{"formula": "missing O atom with F added, near the boundary of amorphous ZrO₂ on amorphous Al₂O₃", "case": "5.2 Å into the amorphous Al2O3 from interface 1", "xc": "HSE06 hybrid DFT", "remark": "one site in one model; a metastable level; the glass itself may hold the carrier; a nearby site is lower; a lower state of another sort isn't counted; this method missed its lab check", "(+2/+1) charge transition level above the VBM of amorphous ZrO₂ [eV]": 0.73}